PBEsol gives tetragonal CoIrAgAl₃ [No. 139] a C33 of 147.4 GPa, a C44 of 84.64 GPa, a Poisson's ratio (Voigt–Reuss–Hill average) of 0.334, a longitudinal sound velocity vl (polycrystalline) of 5.081 km s⁻¹, a S-wave velocity of the polycrystalline material of 2.537 km s⁻¹ and a Debye temperature from elastic constants of 354.5 K. vdW-DF2 gives trigonal MgP₂O₆ [No. 162] (in the MgAs₂O₆ lattice) a C33 of 134.6 GPa, a C44 of 37.20 GPa, a Poisson's ratio (Voigt–Reuss–Hill average) of 0.173, a longitudinal sound velocity vl (polycrystalline) of 6.792 km s⁻¹, a S-wave velocity of the polycrystalline material of 4.271 km s⁻¹ and a Debye temperature from elastic constants of 633.2 K. PBEsol predicts that trigonal KLi₂IrH₆ [No. 164] has a C33 of 75.68 GPa, a C44 of 1.39 GPa and a Poisson's ratio (Voigt–Reuss–Hill average) of 0.308. PBEsol gives tetragonal Y₂P [No. 129] a C33 of 194.7 GPa, a C44 of 51.63 GPa, a Poisson's ratio (Voigt–Reuss–Hill average) of 0.224, a longitudinal sound velocity vl (polycrystalline) of 5.419 km s⁻¹, a S-wave velocity of the polycrystalline material of 3.233 km s⁻¹ and a Debye temperature from elastic constants of 377.6 K. HSE06 predicts that rhombohedral CaZrN₂ [No. 166] has a C33 of 358.5 GPa, a C44 of 115.7 GPa, a Poisson's ratio (Voigt–Reuss–Hill average) of 0.197, a longitudinal sound velocity vl (polycrystalline) of 8.445 km s⁻¹, a S-wave velocity of the polycrystalline material of 5.191 km s⁻¹ and a Debye temperature from elastic constants of 722.0 K. HSE12s predicts that hexagonal Ti₄InSiC₂ [No. 187] has a C33 of 324.9 GPa, a C44 of 125.9 GPa, a Poisson's ratio (Voigt–Reuss–Hill average) of 0.195, a longitudinal sound velocity vl (polycrystalline) of 7.845 km s⁻¹, a S-wave velocity of the polycrystalline material of 4.829 km s⁻¹ and a Debye temperature from elastic constants of 663.4 K. r2SCAN gives Zr2PtIr3Si4 [P-4m2] a C33 of 271.2 GPa, a C44 of 75.24 GPa, a Poisson's ratio (Voigt–Reuss–Hill average) of 0.369, a longitudinal sound velocity vl (polycrystalline) of 5.206 km s⁻¹, a S-wave velocity of the polycrystalline material of 2.369 km s⁻¹ and a Debye temperature from elastic constants of 316.9 K. PBEsol gives trigonal KCdInCl₆ [No. 149] a C33 of 14.85 GPa, a C44 of 7.17 GPa, a Poisson's ratio (Voigt–Reuss–Hill average) of 0.319, a longitudinal sound velocity vl (polycrystalline) of 2.947 km s⁻¹, a S-wave velocity of the polycrystalline material of 1.519 km s⁻¹ and a Debye temperature from elastic constants of 164.4 K. r2SCAN predicts that Mo4Ir [I4/m] has a C33 of 328.8 GPa, a C44 of 109.3 GPa, a Poisson's ratio (Voigt–Reuss–Hill average) of 0.365, a longitudinal sound velocity vl (polycrystalline) of 5.656 km s⁻¹, a S-wave velocity of the polycrystalline material of 2.610 km s⁻¹ and a Debye temperature from elastic constants of 351.9 K. PBEsol gives rhombohedral Hf₄Mo₃ [No. 166] (in the Nb₄Mo₃ lattice) a C33 of 277.9 GPa, a C44 of 55.21 GPa, a Poisson's ratio (Voigt–Reuss–Hill average) of 0.396, a longitudinal sound velocity vl (polycrystalline) of 4.519 km s⁻¹, a S-wave velocity of the polycrystalline material of 1.879 km s⁻¹ and a Debye temperature from elastic constants of 249.0 K. r2SCAN gives tetragonal Sr₂ZrAu₃Sb₄ [No. 115] (in the Sr₂ZrPd₃Sb₄ lattice) a C33 of 134.6 GPa, a C44 of 14.09 GPa and a Poisson's ratio (Voigt–Reuss–Hill average) of 0.424. PBEsol gives trigonal Al₃CoNi [No. 156] a C33 of 303.5 GPa, a C44 of 88.87 GPa, a Poisson's ratio (Voigt–Reuss–Hill average) of 0.249, a longitudinal sound velocity vl (polycrystalline) of 7.320 km s⁻¹, a S-wave velocity of the polycrystalline material of 4.231 km s⁻¹ and a Debye temperature from elastic constants of 588.8 K. r2SCAN gives Sr2LaTaO6 [R-3] a C33 of 190.0 GPa, a C44 of 37.29 GPa, a Poisson's ratio (Voigt–Reuss–Hill average) of 0.339, a longitudinal sound velocity vl (polycrystalline) of 5.485 km s⁻¹, a S-wave velocity of the polycrystalline material of 2.708 km s⁻¹ and a Debye temperature from elastic constants of 364.8 K. HSE06 predicts that tetragonal Sr₅Ag [No. 123] has a C33 of 17.21 GPa, a C44 of 6.71 GPa, a Poisson's ratio (Voigt–Reuss–Hill average) of 0.331, a longitudinal sound velocity vl (polycrystalline) of 2.544 km s⁻¹, a S-wave velocity of the polycrystalline material of 1.279 km s⁻¹ and a Debye temperature from elastic constants of 117.7 K. PBEsol predicts that rhombohedral NiPbCl₆ [No. 148] has a C33 of 52.36 GPa, a C44 of 16.88 GPa, a Poisson's ratio (Voigt–Reuss–Hill average) of 0.330, a longitudinal sound velocity vl (polycrystalline) of 3.195 km s⁻¹, a S-wave velocity of the polycrystalline material of 1.611 km s⁻¹ and a Debye temperature from elastic constants of 188.7 K. r2SCAN gives hexagonal ZrAgAl [No. 189] (in the ZrPtAl lattice) (remark: doubtful: it relaxed to a cell whose proportions differ from the given one's by over 8%) a C33 of 188.1 GPa, a C44 of 97.33 GPa, a Poisson's ratio (Voigt–Reuss–Hill average) of 0.332, a longitudinal sound velocity vl (polycrystalline) of 5.720 km s⁻¹, a S-wave velocity of the polycrystalline material of 2.870 km s⁻¹ and a Debye temperature from elastic constants of 367.5 K.